First-principles data

According to PBEsol, ZrHf$_{2}$GeO$_{8}$ (Pm, no. 6) has a m$_{e}$* of 0.66 m₀.
At the PBEsol level, MgHF (Pmn2$_{1}$, no. 31) shows a m$_{e}$* of 0.75 m₀.
At the LDA level, CdTiN2 (I-42d) shows a m$_{e}$* of 0.65 m₀.
At the r2SCAN level, RbCuF6 (R-3) (on the lattice of RbAuF6) (remark: doubtful: two programs disagree under PBEsol) shows a m$_{e}$* of 5.35 m₀.
According to PBEsol, ordered Ba$_{0.5}$Sr$_{0.5}$Se$_{0.75}$Te$_{0.25}$ (I4/mmm, no. 139) has a m$_{e}$* of 0.36 m₀.
At the HSE12s level, RbLa$_{2}$TlSe$_{4}$ (rubidium lanthanum thallium selenide) (P$\bar{6}$m2, no. 187) shows a m$_{e}$* of 0.75 m₀.
According to r2SCAN, Al$_{4}$ZnAs$_{4}$S (R3m, no. 160) (-3.6% biaxial strain parallel to (0001)) has a m$_{e}$* of 0.33 m₀.
According to r2SCAN+D3(BJ)-ATM, C$_{3}$H$_{7}$NO$_{2}$ (P$\bar{1}$, no. 2) (at a pressure of 1 GPa) has a m$_{e}$* of 2.59 m₀.
According to r2SCAN+D3(BJ), C$_{6}$Al$_{2}$Cl$_{10}$N$_{2}$S$_{4}$ (P$\bar{1}$, no. 2) (at a pressure of 1.5 GPa) (remark: doubtful) has a m$_{e}$* of 1.89 m₀.
According to PBEsol, NaAgO2 (Pmmm) (remark: doubtful: the gap is so narrow that the bands may be inverted) has a m$_{e}$* of 0.56 m₀.
According to AM05, NaMgBiI6 (P312) (remark: doubtful) has a m$_{e}$* of 0.85 m₀.
According to HSE06, ordered Mg$_{0.5}$Cd$_{0.25}$Hg$_{0.25}$Te (I$\bar{4}$, no. 82) has a m$_{e}$* of 0.14 m₀.
At the r2SCAN level, LiBa$_{2}$CuP$_{2}$ (lithium barium copper phosphide) (P$\bar{6}$m2, no. 187) shows a m$_{e}$* of 0.52 m₀.
According to GFN1-xTB (tight binding), SnGeSi8 (Imm2) (remark: doubtful: the gap is so narrow that the bands may be inverted) has a m$_{e}$* of 0.27 m₀.
According to HSE06, InSbF$_{6}$ (C2/m, no. 12) (+3% strain along [100], no Poisson relaxation) has a m$_{e}$* of 0.48 m₀.
According to LDA, ScInS2 (P63/mmc) has a m$_{e}$* of 0.41 m₀.
According to BEEF-vdW, ordered Rb$_{1.5}$K$_{0.5}$CuAs (Pm, no. 6) (using the Rb$_{3}$KCu$_{2}$P$_{2}$ cell parameters) has a m$_{e}$* of 0.28 m₀.
At the rev-vdW-DF2 level, N (elemental nitrogen) (P$\bar{1}$, no. 2) (-1.5% [010] uniaxial strain) shows a m$_{e}$* of 1.35 m₀.
According to PBEsol, BaSi$_{7}$P$_{10}$ (P1, no. 1) (+1.6% (001) biaxial strain, out-of-plane dimension fixed) has a m$_{e}$* of 0.35 m₀.
At the HSE06 level, GaCdZnLiSe$_{4}$ (I$\bar{4}$, no. 82) (+2.25% (110) biaxial strain, out-of-plane dimension fixed) shows a m$_{e}$* of 0.17 m₀.
According to HSE06+D3, C$_{2}$H$_{6}$Hg (P2$_{1}$/c, no. 14) has a m$_{e}$* of 0.94 m₀.
According to r2SCAN+D4, C$_{6}$H$_{2}$B$_{2}$Cl$_{2}$O$_{4}$ (P$\bar{1}$, no. 2) (at a pressure of 4 GPa) has a m$_{e}$* of 1.31 m₀.
At the GLLB-SC level, InAl$_{5}$N$_{6}$ (indium aluminum nitride) (P3m1, no. 156) (-3% biaxial strain parallel to (0001)) (remark: doubtful: the differences between the cells may be largely numerical noise or rounding) shows a m$_{e}$* of 0.48 m₀.
At the PBEsol level, RbMg$_{4}$P$_{3}$ (rubidium magnesium phosphide) (R$\bar{3}$m, no. 166) shows a m$_{e}$* of 0.35 m₀.
At the LAK level, RbY2TlSe4 (P-6m2) (+2% biaxial strain in the (11-20) plane) (remark: doubtful) shows a m$_{e}$* of 0.86 m₀.
According to PBEsol, Y$_{4}$N$_{2}$STe$_{2}$ (C2/m, no. 12) has a m$_{e}$* of 0.55 m₀.
According to rVV10, Ge$_{2}$H$_{8}$N$_{2}$ (P2$_{1}$/c, no. 14) (at a pressure of 2 GPa) has a m$_{e}$* of 0.63 m₀.
According to r2SCAN+rVV10, SnPb$_{4}$Se$_{2}$Te$_{3}$ (I4mm, no. 107) (remark: doubtful: the gap is so narrow that the bands may be inverted) has a m$_{e}$* of 1.00 m₀.
According to TASK, NaLiZnO$_{2}$ (sodium lithium zinc oxide) (P3m1, no. 156) (remark: doubtful: differences from other cells or methods may come from unequal k-meshes, smearings or other settings) has a m$_{e}$* of 0.39 m₀.
At the r2SCAN level, GeSi4C5 (Cm) (remark: doubtful) shows a m$_{e}$* of 0.29 m₀.
At the r2SCAN+D3(BJ) level, Cd$_{3}$SiS$_{2}$F$_{6}$ (P$\bar{3}$m1, no. 164) shows a m$_{e}$* of 0.41 m₀.
At the r2SCAN level, InBN$_{2}$ (P3m1, no. 156) shows a m$_{e}$* of 0.20 m₀.